orthorhombic intermetallic Cr3Pt5 (No. 65) by r2SCAN+DMFT at 600 K with a fixed double counting, paramagnetic, with an assumed rate for phonons → ρ_DMFT(600 K) 70 μΩ·cm, DFT+DMFT thermopower S(600 K) 1.5 uV/K